Calculated properties

crystal	system	theory	remark	vertical level above valence band of 4H-SiC (charge +2 to +1) [eV]	relaxation energy after the vertical transition (charge +2 to +1) [eV]	vertical level above valence band of 4H-SiC (charge +1 to +2) [eV]	relaxation energy after the vertical transition (charge +1 to +2) [eV]	mass-weighted displacement ΔQ between the charge states (+2/+1) [amu^½ Å]
Si-site C near the boundary between SiO2 and polar-face 4H-SiC	interface 2: SiO2 on C-face 4H-SiC(000-1), depth in SiC: 1.4 Å, nearest neighbors of site: 4 C	HSE	one site in one model; a metastable level; includes a wider rearrangement of the stack; this method missed its lab check; includes rebonding	1.82	0.68	-0.06	1.19	12.3